Simulation summary

We ran GGA-PBE on V$_{2}$TaNbO$_{8}$ (Pm, #6) and found that its mean atomic volume is 11.3 Å³/atom.
When CoNiAl2 (Pmma) is calculated with BLYP (remark: doubtful: it includes the strain energy of another functional's geometry), the heat of formation is -0.58 eV per atom.
We ran DFT-LDA on the (11-20) face of GaBN$_{2}$ (P3m1, #156) (5.7 Å film) and found that its ionization potential is 5.47 eV.
When the (100) face of AlNaSi (P4/nmm, #129) (4.1 Å film) is calculated with RPBE+D3 (remark: doubtful: it includes the strain energy of another functional's geometry), the E$_{surf}$ is 0.82 J m⁻².
When the (100) surface of orthorhombic NiGe (Pnma) (10.8 Å film) is calculated with DFT-LDA (remark: doubtful: it includes the strain energy of another functional's geometry), the E$_{surf}$ is 2.24 J m⁻².
When the (100) face of Cu$_{4}$Ni (C2/m, #12) (3.6 Å film) is calculated with r²SCAN, the workfunction is 4.87 eV.
We ran PBE+D3 on a carbon atom occupying a nitrogen lattice site in ZnBa$_{2}$N$_{2}$ (Immm, #71) (under -1% of biaxial strain in the (100) plane, 10% C) and found that its net spin magnetization integrated over the cell is 1 μ_B and its maximum site-projected spin moment is 0.494 μ_B.
When Ti$_{2}$LaKO$_{6}$ (Fm-3m, #225) is calculated with WC, the Poisson's ratio ν$_{H}$ in the Hill approximation is 0.251, the v$_{L}$ (polycrystal) is 8.223 km s⁻¹, the transverse sound velocity v$_{t}$ of the polycrystalline aggregate is 4.740 km s⁻¹ and the elastic Debye temperature θ$_{D}$ is 689.5 K.
We ran GGA-PBEsol on TaHfC$_{2}$ (P-4m2, #115) and found that its incompressibility is 203 GPa.
When a neutral H interstitial in MoVS2Se2 (P-6m2) (24-atom cell, from the pure elements) is calculated with PBE+D3(BJ), the formation energy is -0.09 eV.
We ran DFT-LDA on a sheet of PbSnS2 (Amm2) (1 layer) (remark: doubtful) and found that its conduction band minimum below the vacuum level is 2.91 eV.
When Zn$_{2}$HgCd$_{2}$S$_{5}$ (R3m, #160) is calculated with MS2, the computed widest gap in the density of states around E$_{F}$ is 0.856 eV and the computed HOMO-LUMO gap is 0.856 eV.
When Al$_{2}$PAs (R3m, #160) is calculated with HSEsol, the computed widest gap in the density of states around E$_{F}$ is 1.958 eV and the computed HOMO-LUMO gap is 1.958 eV.
When nickel monoboride (Cmcm, #63) is calculated with GGA-PBEsol, the a is 2.891 Å, the b lattice parameter is 7.305 Å and the lattice parameter c is 2.970 Å. Experiment gives NiB (Cmcm) a = 2.93 Å (oC8, on the paper's own axes).
When the (111) face of L12 MnNi$_{3}$ (Pm-3m, #221) (8.1 Å film) is calculated with PW91 (remark: doubtful: it includes the strain energy of another functional's geometry), the E$_{surf}$ is 2.36 J m⁻².
When B2 LuAu (Pm-3m) is calculated with WC, the mean density of states in a window of roughly ±0.4 eV centred on E$_{F}$ is 0.533 states/eV per atom.
When Cu$_{3}$Ca$_{2}$Ba$_{2}$HgO$_{8}$ (P4/mmm, #123) is calculated with GGA-PBE, the a is 3.902 Å and the lattice parameter c is 16.28 Å. Experimentally, it has a = 3.845, c = 15.771 Å.
We ran DFT-LDA on the (101) surface of Zn2GeS4 (I-42m) (14.0 Å film) and found that its E$_{surf}$ is 0.50 J m⁻².
We ran GGA-PBEsol on Nb$_{4}$CN (P2$_{1}$/m, #11) and found that its mean density of states in a window of roughly ±0.4 eV centred on E$_{F}$ is 0.435 states/eV per atom, its modulus of rigidity (Hill average) is 119.6 GPa, its VRH-averaged elastic modulus E is 308.3 GPa, its Poisson's ratio ν$_{H}$ in the Hill approximation is 0.288, its v$_{L}$ (polycrystal) is 7.059 km s⁻¹ and its transverse sound velocity v$_{t}$ of the polycrystalline aggregate is 3.849 km s⁻¹.
We ran GGA-PBEsol on 2H-indium arsenide and found that its heat of formation is -0.19 eV per atom. Experiment gives InAs (zincblende, F-43m) a formation enthalpy of -57.7 kJ/mol (300 K).
When the (110) face of zinc blende cadmium selenide (F-43m, #216) (6.5 Å film) is calculated with HSE06@PBE, the computed energy gap is 2.22 eV. Experimentally, bulk CdSe (sphalerite, F-43m) has a band gap of 1.7 eV (300 K, direct).
We ran SevenNet-0 (machine-learned potential) on MgZnHfSnO6 (R3) and found that its modulus of rigidity (Hill average) is 73.26 GPa, its VRH-averaged elastic modulus E is 190.8 GPa, its C$_{11}$ is 273.3 GPa, its C$_{12}$ is 124.3 GPa, its C$_{13}$ is 106.8 GPa and its C$_{33}$ is 231.0 GPa.
We ran SCAN on an ultrathin sheet of Sn₂AsBr (No. 31) (1L) and found that its computed energy gap is 0.66 eV.
We ran r²SCAN on a lead atom occupying a lithium lattice site in lithium phosphate (P-43n, #218) (1 in 12) and found that its net spin magnetization integrated over the cell is 1 μ_B and its maximum site-projected spin moment is 0.602 μ_B.